silver thioaluminate in Pna2$_{1}$, +3% uniaxial strain along [001], other dimensions held; PET-OMAD-S+D3(BJ) (machine-learned potential); energy relative to the unstrained cell 6.771 meV/atom; uniaxial stress, positive in tension 3.653 GPa
Ru$_{7}$V in P-6m2; r2SCAN; bulk modulus 320 GPa
Ag2CuSbSe4 in Amm2; PBEsol; density 6.416 g/cm³; mean distance to the nearest neighbour 2.476 Å
CaGeAs$_{2}$ in I-42d; MACE-MPA-0 (machine-learned potential); lowest optical phonon at the zone centre (negative if imaginary) 65.04 cm⁻¹
InLiGeSe$_{4}$ in I-4; HSE06; density 4.587 g/cm³; mean distance to the nearest neighbour 2.435 Å; lattice constant a 5.808 Å; lattice constant c 10.95 Å; mean distance from the Li site to its 4 nearest neighbours 2.607 Å
InPd$_{6}$Cr in P4/mmm; GAM; density of states within about 0.4 eV of the Fermi level 0.892 states/eV per atom; largest spin moment on one atom 3.288 μB
Ni$_{7}$ScO$_{12}$ in Im-3; r2SCAN; net magnetic moment 0.32 μB per atom
SrAgAs in P-6m2; PET-OMAD-S (machine-learned potential); formation energy -0.75 eV per atom
Bi$_{3}$Sb$_{2}$Se$_{2}$ in C2/m; LDA; density of states within about 0.2 eV of the Fermi level 0.303 states/eV per atom
Ni$_{3}$Pt$_{4}$Cr in I4/mmm; PET-OMat-S (machine-learned potential); formation energy -0.17 eV per atom
C$_{2}$HgN$_{2}$O$_{2}$ in Cmce, at 4.5 GPa; r2SCAN+D3(BJ); volume 12.6 Å³ per atom
GaInS$_{3}$ in Cmc2$_{1}$, -2.4% biaxial strain in the (010) plane; PBEsol+D3; mean electron effective mass 0.23 electron masses
ZnAu$_{5}$Na in I-4m2, on the lattice of SrAu5Zn; vdW-DF-cx (remark: doubtful: the k-mesh, or the interpolation on it, may be too coarse); density of states within about 0.2 eV of the Fermi level 0.246 states/eV per atom
MnPd5Sb in P4/mmm; PBEsol; bulk modulus 162 GPa
Ti2RuNi2Pt5 in P4/mmm; vdW-DF2; density of states within about 0.2 eV of the Fermi level 1.294 states/eV per atom; spin polarisation near the Fermi level -11.93 %; largest spin moment on one atom 0.251 μB
NiRhV$_{2}$ in P4/mmm; HISS (remark: without LO-TO splitting); highest zone-center phonon frequency 299 cm⁻¹